Calculated properties

ωB97M-V//r²SCAN+rVV10 predicts that the etch step (*O)3Si(OH) + HF(g) + NH3(g) → (*O)2SiF(OH) + *OH + NH3(g) (HF breaking the Si-O back bond, with NH3 as the proton's relay) on amorphous SiO2 with 4.1 OH per nm² (at a site where one Si atom starts bonded to O at 1.60, O at 1.63, O at 1.64, O at 1.64 Å, 1.45 nm² cell) (remark: not checked against measurements; a proton is already shared or passed in the adsorbed state; one patch of a glass that a learned potential made; one site of one small amorphous model; the surface is metastable, as it has a lower form) has a total binding energy of the two co-adsorbed molecules before reaction (negative if bound) of -1.63 eV.
HSE06-D3(BJ)//r²SCAN+rVV10 with a CCSD(T) cluster correction gives the etch step (*Si)3SiBr + H2O(g) + H2O(g) → (*Si)3Si(OH) + HBr(g) + H2O(g) (H2O replacing Br, with a second H2O as the proton's relay) on Si(111):Br (1 Br per top Si) (A_cell = 1.15 nm²) (remark: not checked against measurements) a total binding energy of the two coadsorbed reactants relative to the free molecules and surface (negative if bound) of -0.44 eV, a ΔE (separated reactants → separated products) of 0.18 eV, a relative energy of the adsorbed product state (separated reactants = 0) of -0.41 eV and an E(both gaseous products desorbed) − E(both adsorbed) of 0.59 eV.